Simulation summary

Crystal & Space group & System & Method & Remark & Result \\
\hline
HfO2 & Pca21, no. 29 & F_O-V_O pair, defect charge 0, S = 1/2, O positions (3 × Hf, d_avg = 2.10 Å) and (4 × Hf, d_avg = 2.18 Å), ~C1 point symmetry & HSE06 & the electron may be partly the host's own & net spin on all the F atoms 0.05 electrons; net spin on all the Hf atoms 0.69 electrons; net spin on all the O atoms 0.26 electrons \\
individual molybdenum adatom on the surface of monolayer 1T-ZrS2 & - & - & HSE06+D3(BJ)//r2SCAN+rVV10 & the same calculation in r2SCAN+rVV10 missed its lab check on metal adatoms & adsorption energy from the free atom (negative if bound) -3.782 eV \\
the aqueous cleavage of the Si-O bond of Si(OH)F2-OSiH3 (a cluster model of SiO2) by water & - & 6 further explicit waters, in pure water, associative path & PBE0-D3(BJ)/SMD//B3LYP-D4 & this method missed its lab check & Gibbs energy of the reactant complex relative to the separated reactants (25 °C) 12.4 kJ/mol; Gibbs energy of the first transition state relative to the separated reactants (Si-O forms, 25 °C) 30.9 kJ/mol; Gibbs energy of the first intermediate relative to the separated reactants (adduct, 25 °C) 20.3 kJ/mol; Gibbs energy of the second transition state relative to the separated reactants (H transfer, 25 °C) 16.6 kJ/mol; Gibbs energy of the second intermediate relative to the separated reactants (adduct, 25 °C) 11.3 kJ/mol; Gibbs energy of the third transition state relative to the separated reactants (Si-O breaks and H transfer, 25 °C) 31.6 kJ/mol \\
rhombohedral BaTiO3 & - & Ni_i & r2SCAN & - & Bader charge of the Ni atom (defect charge +4) 1.25 e; Bader charge of the Ni atom (defect charge +3) 1.19 e; Bader charge of the Ni atom (defect charge +2) 0.96 e; Bader charge of the Ni atom (defect charge +1) 0.73 e; Bader charge of the Ni atom (defect charge 0) 0.45 e \\